Simulation summary

Sr2ZrTiO6 (space group Amm2) by HSEsol => computed band gap 3.77 eV
WMo7N8 (space group P3m1) by LAK => computed band gap 0.00 eV
Sr3Ti2PbO9 (space group P4/mmm) by rev-vdW-DF2+U => computed band gap 0.64 eV
WNi3GeSi3 (space group Pm) by r2SCAN => computed band gap 0.00 eV
BC2N (space group P2221) by GW (G0W0 from PBE) => computed band gap 3.56 eV [experimental value: BC2N (phase not stated): band gap 2.0 eV]
Se (space group C2/m), 2 GPa by PBE => computed band gap 0.00 eV [experimental value: Se (hexagonal, P3121) at ambient pressure: band gap 1.77 eV]
ordered HfS1.5Se0.5 (space group P3m1), biaxially strained by +3% in the (0001) plane, cell otherwise fixed by HSE06 => computed band gap 1.69 eV
KZnF3 (space group Pm-3m), at the lattice parameters of KCdF3 by r2SCAN => computed band gap 3.98 eV